Calculated properties

[PBE0-D3(BJ)] gas-phase reaction AlMe2(SiH3) → AlMe2 + SiH3: Al-Si distance to the leaving ligand in the reactant = 2.464 Å, total Wiberg-Mayer bond order to the leaving ligand = 0.93, relaxed force constant of the bond that breaks = 127 N/m, Bader charge on the leaving ligand in the reactant = -0.68 e, electronic dissociation energy to unrelaxed fragments = 297 kJ/mol